Calculated properties

Fr2AsOF5 (I4mm), P = 6 GPa by r2SCAN+D3(BJ) → harmonic mean of the directional hole effective masses 1.641 mₑ